First-principles data

SrO (P63/mmc); DFT-PBEsol (remark: doubtful); E_f: -2.75 eV per atom [observed: SrO (NaCl type, Fm-3m): formation enthalpy -592 kJ/mol, or -3.068 eV/atom (298 K)]